Simulation summary

Ge(100)-(2×1) passivated with one Cl per dimer atom (two per dimer), etch step (*Ge)2GeCl2 → the surface without it + GeCl2(g) (GeCl2 leaving; once the site has reacted with 1 Cl2), in-plane supercell area: 1.28 nm2 by r²SCAN+rVV10 (remark: this method missed its lab check on barriers; a lower path may exist; includes the strain of a crowded layer) → activation energy 0.80 eV, reverse barrier height referenced to the adsorbed products 0.14 eV, E_a,overall (largest rise from any state to a later one, incl. desorption) 0.99 eV
distorted, bare (100) slab of cubic TaN, Br atom (bonded to Ta of the surface) of reacted HBr (split into Br (on Ta) and H (on Ta)), at a coverage of 0.65/nm² by PBEsol ΔSCF on r²SCAN+rVV10 geometries (remark: its lab check passed, but had no case like this; the thin slab distorts; the surface is metastable, as it has a lower form; the slab is probably too thin, so it may be 0.4 eV off; other products may be lower) → Br 3d5/2 XPS peak position on a Fermi-referenced binding-energy scale calibrated with one measured line 68.76 eV
amorphous Si2N2O with 1.7 NH2, 3.4 OH and 3.4 NH per nm², C atom (in C5HF6O2, which has no bond to the surface; bonded to 3 F and C; one of 2 alike) of reacted hexafluoroacetylacetone (enol) (split into C5HF6O2 (with no bond to the surface) and H (on N)), coverage 0.85 per nm² by PBEsol ΔSCF on r²SCAN+rVV10 geometries (remark: not checked against measurements; one small patch, and a learned potential made the glass; the surface is metastable, as it has a lower form; other products may be lower) → ΔBE(C 1s) vs. Hhfac(g) (C bonded to 3 F and C, heavy neighbors at 1.34, 1.34, 1.34, 1.52 Å) -2.57 eV
wurtzite GaN with Sc on 16.7% of the cation sites, (0001) film at +2% biaxial strain, one quasi-random Ga40Sc8N48 cell, uniform polarization reversal through the layered hexagonal structure by HSE06 on r²SCAN+rVV10 geometries → computed electronic band gap (at the transition state) 2.96 eV